Calculations on the (001) LaRh4Ge2 surface [P42/mnm] (9.7 Å thin film) with PET-OMAD-S (machine-learned potential) yield a surface energy γ of 1.86 J/m2.